Simulation summary

According to DFT (PBEsol), tetragonal Sn4As3Se in I4/mmm has a magnetic moment of 0.00 μB per atom. According to HSE06 hybrid DFT, cubic potassium auride in Fm-3m has a calculated least direct gap of 2.65 eV.